{"formula": "GeN4Si2", "sg": "No. 9", "xc": "r2SCAN", "formation energy [eV/atom]": -0.91}